Computed values

reaction Ti(CH3)Cl3(g) + 33/8 SiH2I2(g) → TiSi2(s) + 1/4 SiI3CH3(g) + 15/8 SiI4(g) + 9/4 H2(g) + 3/4 CH4(g) + 3 HCl(g) | RPBE//rev-vdW-DF2 (remark: this method missed its lab check, putting depositions too far uphill) | electronic reaction energy 1.56 eV | reaction free energy with each gas at 1 bar (200 °C) 0.40 eV | reaction free energy with each gas at 1 bar (300 °C) 0.16 eV | reaction free energy with each gas at 1 bar (400 °C) -0.08 eV